Calculated properties

crystal & functional & volume [Å³/atom] \\
\hline
quadruple perovskite CaCu$_3$Cr$_4$O$_{12}$ & r2SCAN+U & 9 \\